Computed values

With DFT-r2SCAN, we obtain for Ag3Cs3As2 (R-3m) a mean atomic volume of 33.4 Å3/atom.
With DFT-PBEsol, we obtain for a (110) film of PtRhMnMg (thickness ~9 Å, Zn replacing the outermost Mg atoms) a density of states within about 0.2 eV of the Fermi energy of 0.707 states/eV per atom, an electron spin polarization in an energy window around EF of 31.00 % and a maximum spin magnetic moment on a single atom of 3.944 Bohr magnetons.
Calculations on Zr4H3F (I-42m) with DFT-r2SCAN yield a density of states within about 0.4 eV of the Fermi energy of 0.468 states/eV per atom.
With TPSS, we obtain for the (100) surface of CrAsTe (Pca21) (12.6 Å film) a theoretical energy band gap of 0.21 eV.
Calculations on the point defect Te_{S} (site 2 of 3) in a sheet of Pt2HfS3Se3 (1 out of 9) with DFT-HSE06 yield a theoretical widest gap in the density of states around EF of 1.609 eV and a theoretical energy of the lowest unoccupied state relative to the highest occupied state of 1.609 eV.
Calculations on Al4Ga2N5As (Cm) with DFT-HSE06 yield a density of states within about 0.4 eV of the Fermi energy of 0.021 states/eV per atom.
Calculations on CuK6Si2O8 (P-1) with PBEsol+D3(BJ) yield a theoretical energy of the lowest unoccupied state relative to the highest occupied state of 0.572 eV.
With DFT-HSE06, we obtain for the point defect Se_{S} (site 3 of 6) in Zn3Cd2MgS6 (P3m1) (1 out of 24) (remark: doubtful: it includes the strain energy of another functional's geometry) a substitution energy E_sub of 0.22 eV.
With DFT-HSE06, we obtain for the (100) facet of Ni3PdFe (P-1) (8.2 Å thick) a theoretical energy band gap of 0.00 eV.
Calculations on the point defect H_{i}× in Sn4CoSc (Fmmm) (24 atoms per supercell) with DFT-r2SCAN yield a maximum host-atom displacement of 0.327 Å.
With r2SCAN+D3(BJ), we obtain for the point defect Al_{Ti} in TiHfS2Se2 (P2/m) (1 out of 4) a substitution energy E_sub of 2.11 eV.
With r2SCANh, we obtain for the point defect Ag_{Cd} in CdNiF6 (R-3) (1 out of 4) a theoretical energy of the lowest unoccupied state relative to the highest occupied state of 0.000 eV, a M_tot per cell of 1 Bohr magnetons and a maximum spin magnetic moment on a single atom of 0.716 Bohr magnetons.
With DFT-r2SCAN, we obtain for the point defect Al_{i}× in Al3Ga4As7 (Imm2) (relative to the pure elements, supercell of 28 atoms) (remark: doubtful: it includes the strain energy of another functional's geometry) a defect formation enthalpy ΔHf of 3.70 eV.
Calculations on Sn substituting for As (next to 4 Ga) in In3Ga5As8 (Fmm2) (1 in 16) with PET-OMAD-S (machine-learned potential) yield a substitution energy E_sub of 1.22 eV.
With DFT-PBEsol, we obtain for ScFe6Ge4 (R-3m) (remark: not the ground state) a density of states within about 0.4 eV of the Fermi energy of 0.999 states/eV per atom, an electron spin polarization in an energy window around EF of -39.12 %, a Hill-averaged shear modulus GH of 77.04 GPa, a modulus of elasticity (Hill average) of 199.4 GPa, an elastic constant C11 of 300.9 GPa and an elastic constant C12 of 118.1 GPa.
Calculations on the (100) facet of NiRuScSi2 (I-4m2) (5.8 Å thick) with DFT-HSE06 yield a work function φ of 4.55 eV.
Calculations on a neutral Fr vacancy in FrYO2 (P63/mmc) (32-atom cell) with RS-DDH (remark: doubtful) yield a M_tot per cell of 0.500 Bohr magnetons and a maximum spin magnetic moment on a single atom of 0.047 Bohr magnetons.
Calculations on the (10-10) facet of Bi2AuSb (R-3m) (6.2 Å thick) with DFT-HSE06 (remark: doubtful: it includes the strain energy of another functional's geometry) yield an E_surf of 0.33 J m-2.
Calculations on the (10-10) facet of Hg2U (P6/mmm) (4.4 Å thick) with DFT (LDA) yield a net magnetization of 1.18 μ_B/atom.
With DD-r2SCANH, we obtain for a neutral Li interstitial in CsFeCl4 (Pnma) (24-atom cell) (remark: doubtful) a theoretical widest gap in the density of states around EF of 2.596 eV.
With DFT (LDA), we obtain for the (11-20) facet of Al3Cu2 (P-3m1) (6.1 Å thick) a work function φ of 4.54 eV.
With DFT-PBEsol, we obtain for a neutral Eu vacancy in EuCl2 (Pnma) (24-atom cell, Eu-rich) a defect formation enthalpy ΔHf of 3.23 eV.
With DFT-HSE06, we obtain for a (11-20) film of In4NP3 (thickness ~10 Å, Sb replacing the outermost P atoms) a VBM depth below vacuum of 5.22 eV.
With DFT-PBEsol, we obtain for the (100) surface of LaYBi (I4/mmm) (8.9 Å film) an E_surf of 0.97 J m-2.
Calculations on NaIBr3 (P-1) with TM (remark: doubtful: it includes the strain energy of another functional's geometry) yield a formation energy per atom of -0.86 eV atom⁻¹.
Calculations on ZrSn4GeS12 (C2/m) with vdW-DF yield a density of states within about 0.4 eV of the Fermi energy of 0.209 states/eV per atom.
Calculations on the point defect Va_{La}× (site 1 of 2) in HfLa2SrO6 (R3) (relative to the pure elements, supercell of 40 atoms) with SCAN+rVV10 (remark: doubtful: it includes the strain energy of another functional's geometry) yield a defect formation enthalpy ΔHf of 12.42 eV.
Calculations on the (110) facet of Co2ZrY (P4/mmm) (6.8 Å thick) with DFT-PBEsol yield an E_surf of 1.59 J m-2.
With vdW-DF2, we obtain for the point defect Li_{i}× in iron(III) arsenate (P-1) (36 atoms per supercell) a theoretical widest gap in the density of states around EF of 0.757 eV and a theoretical energy of the lowest unoccupied state relative to the highest occupied state of 0.000 eV.
Calculations on the (010) surface of ZnSiO3 (Pnc2) (7.2 Å film) with DFT-HSE06 yield an E_surf of 0.51 J m-2.
Calculations on Zn4BeSe3Te2 (Imm2) with DFT-r2SCAN yield a theoretical widest gap in the density of states around EF of 1.752 eV and a theoretical energy of the lowest unoccupied state relative to the highest occupied state of 1.752 eV.
With TM, we obtain for V2W3Sn (Cmmm) a density of states within about 0.4 eV of the Fermi energy of 0.670 states/eV per atom.